## Zn2AuInTe4 in Pmn21
r2SCAN results
net magnetic moment: 0.0 μB/atom

## CoRu3Sb9Te3 in R3
r2SCAN results
formation energy: -0.3 eV/atom

## Mg₄P₆N₁₂Te in P6₃mc
r2SCAN results
formation energy: -0.8 eV/atom

## (1 0 3)-oriented Pd₂Lu₃La surface in P4/mmm
r2SCAN results
work function: 3.3 eV

## MgKH₃ in Cmcm
r2SCAN results
density: 1.19 g/cm³
energy above competing phases: 94 meV/atom
cohesive energy: 2.18 eV/atom

## chalcopyrite SnBeAs₂ in I4̄2d
r2SCAN results
lattice thermal conductivity along a at 300 K by the Boltzmann equation in r2SCAN: 26.69 W/(m K)
lattice thermal conductivity along b at 300 K by the Boltzmann equation in r2SCAN: 26.69 W/(m K)
lattice thermal conductivity along c at 300 K by the Boltzmann equation in r2SCAN: 24.05 W/(m K)
free path beyond which half of the heat is carried at 300 K by the Boltzmann equation in r2SCAN: 237.0 nm
mean lattice thermal conductivity with one isotope of each element at 300 K by the Boltzmann equation in r2SCAN: 27.64 W/(m K)
share of the heat-carrying phonons' scattering that is by four-phonon collisions at 300 K by the Boltzmann equation in r2SCAN: 7.5 %

## Nb₂Au₃Ag₃Te₈ in R3m, temperature: 300, bands: hse06, carriers: holes, doping: 19
strained cells' levels (r2SCAN, without spin-orbit coupling) results
holes' deformation potential: 1.3 eV

## RbBiS2 in R-3m
r2SCAN, of the electrons alone, at long wavelengths results
birefringence: 0.721
refractive index: 2.616